{"formula": "YbAuBi intermetallic", "sg": "P63mc, hexagonal", "xc": "r2SCAN+rVV10", "unscreened plasma energy of the conduction electrons [eV]": 1.83, "lowest of the three principal unscreened plasma energies [eV]": 1.45, "lowest-energy plasmon [eV]": 12.23, "opaque-surface solar absorptance α_sol [%]": 52, "daylight transmission at 10 nm thickness [%]": 20, "spectral extent of optical hyperbolicity [eV]": 0.00}
{"formula": "PtRhTe2", "sg": "R3m", "xc": "r2SCAN+rVV10", "unscreened plasma energy of the conduction electrons [eV]": 6.00, "lowest of the three principal unscreened plasma energies [eV]": 4.36, "lowest-energy plasmon [eV]": 18.26, "quasi-static Q_LSPR (−ε_1/ε_2) at 633 nm": 0.31, "opaque-surface solar absorptance α_sol [%]": 34, "daylight transmission at 10 nm thickness [%]": 25}
{"formula": "La2Cu3Ga4Sn intermetallic", "sg": "P-4m2, tetragonal", "xc": "r2SCAN", "unscreened plasma energy of the conduction electrons [eV]": 4.56, "lowest of the three principal unscreened plasma energies [eV]": 3.23, "lowest-energy plasmon [eV]": 13.29, "quasi-static Q_LSPR (−ε_1/ε_2) at 633 nm": 0.00, "opaque-surface solar absorptance α_sol [%]": 41, "daylight transmission at 10 nm thickness [%]": 22}
{"formula": "strontium niobium oxide (Sr3Nb4O12)", "sg": "Im-3, cubic", "xc": "r2SCAN", "unscreened plasma energy of the conduction electrons [eV]": 3.68, "lowest-energy plasmon [eV]": 1.83, "width of the transparency window above the plasmon [eV]": 2.37, "opaque-surface solar absorptance α_sol [%]": 52, "daylight transmission at 10 nm thickness [%]": 98, "mean interband ε″ (800–2500 nm)": 0.87}
{"formula": "YScMgGa", "sg": "F-43m", "xc": "r2SCAN", "unscreened plasma energy of the conduction electrons [eV]": 2.94, "lowest-energy plasmon [eV]": 13.08, "onset of interband transitions [eV]": 0.60, "quasi-static Q_LSPR (−ε_1/ε_2) at 633 nm": 0.01, "opaque-surface solar absorptance α_sol [%]": 45, "daylight transmission at 10 nm thickness [%]": 22}
{"formula": "VMnFe6 intermetallic", "sg": "Pm-3, cubic", "xc": "r2SCAN", "unscreened plasma energy of the conduction electrons [eV]": 3.34, "lowest-energy plasmon [eV]": 11.64, "opaque-surface solar absorptance α_sol [%]": 41, "daylight transmission at 10 nm thickness [%]": 17, "mean interband ε″ (800–2500 nm)": 39}
{"formula": "scandium zirconium arsenide (Sc3ZrAs4)", "sg": "Cmmm, orthorhombic", "xc": "r2SCAN", "unscreened plasma energy of the conduction electrons [eV]": 4.01, "lowest of the three principal unscreened plasma energies [eV]": 3.95, "lowest-energy plasmon [eV]": 17.67, "opaque-surface solar absorptance α_sol [%]": 58, "daylight transmission at 10 nm thickness [%]": 32, "spectral extent of optical hyperbolicity [eV]": 0.00}
{"formula": "BaAu10Sn intermetallic", "sg": "Pmmm, orthorhombic", "xc": "r2SCAN", "unscreened plasma energy of the conduction electrons [eV]": 4.51, "lowest of the three principal unscreened plasma energies [eV]": 4.08, "quasi-static Q_LSPR (−ε_1/ε_2) at 633 nm": 0.58, "opaque-surface solar absorptance α_sol [%]": 36, "daylight transmission at 10 nm thickness [%]": 33, "spectral extent of optical hyperbolicity [eV]": 0.00}
{"formula": "RhPt2Al3 intermetallic", "sg": "P4/mmm, tetragonal", "xc": "r2SCAN", "unscreened plasma energy of the conduction electrons [eV]": 6.14, "lowest of the three principal unscreened plasma energies [eV]": 5.76, "lowest-energy plasmon [eV]": 20.29, "quasi-static Q_LSPR (−ε_1/ε_2) at 633 nm": 0.60, "opaque-surface solar absorptance α_sol [%]": 36, "daylight transmission at 10 nm thickness [%]": 45}
{"formula": "Pd2Cu2Zn3 intermetallic", "sg": "C2/m, monoclinic", "xc": "r2SCAN", "unscreened plasma energy of the conduction electrons [eV]": 7.78, "lowest of the three principal unscreened plasma energies [eV]": 6.82, "quasi-static Q_LSPR (−ε_1/ε_2) at 633 nm": 1.3, "opaque-surface solar absorptance α_sol [%]": 24, "daylight transmission at 10 nm thickness [%]": 39, "spectral extent of optical hyperbolicity [eV]": 0.00}
{"formula": "Y6CoIn2 intermetallic", "sg": "Fm-3m, cubic", "xc": "r2SCAN", "unscreened plasma energy of the conduction electrons [eV]": 2.11, "lowest-energy plasmon [eV]": 12.07, "quasi-static Q_LSPR (−ε_1/ε_2) at 633 nm": 0.02, "opaque-surface solar absorptance α_sol [%]": 47, "daylight transmission at 10 nm thickness [%]": 29, "mean interband ε″ (800–2500 nm)": 33}
{"formula": "Ca2BN2", "sg": "I4/mmm, tetragonal", "xc": "r2SCAN", "unscreened plasma energy of the conduction electrons [eV]": 1.54, "lowest of the three principal unscreened plasma energies [eV]": 1.39, "lowest-energy plasmon [eV]": 0.72, "onset of interband transitions [eV]": 1.09, "width of the transparency window above the plasmon [eV]": 0.37, "opaque-surface solar absorptance α_sol [%]": 71}